DFT results

At the r2SCAN level, a (11-20)-oriented hexagonal Sc4GaC2Bi surface [P-6m2] (5.0 Å film) shows a work function φ of 3.5 eV.